Simulation summary

Calculations on a (100)-oriented NaAcPb₂S₄ surface in I4/mmm, #139 (5.9 Å film) with BEEF-vdW yield a theoretical minimum direct band gap of 2.197 eV.

With HSE06, we obtain for the (0001) surface of Bi2Se3 in R-3c (9.7 Å film) a theoretical minimum direct band gap of 1.453 eV. Experiment gives bulk Bi2Se3 (R-3m) a band gap of 0.3 eV (298 K).

Calculations on MgCuAs in P63mc with HSE06 yield a theoretical minimum direct band gap of 0.426 eV.

Calculations on a (010)-oriented Ba₂AlSiP surface in P2₁/m, #11 (17.3 Å film) with HSE12 yield a theoretical minimum direct band gap of 0.906 eV.